Computed values

Q: What does r²SCAN+rVV10 give for Ba3Hf2O7 [I4/mmm]?
A: The crystallographic density D_x is 7.78 g cm⁻³, the E_hull (compound itself excluded from the hull) is -1 meV/atom and the cohesive energy (E_coh) is 6.92 eV per atom.

Task: estimate the r²SCANh result for erbium orthoborate [C2/c].
Answer: static dielectric constant ε_0 11.3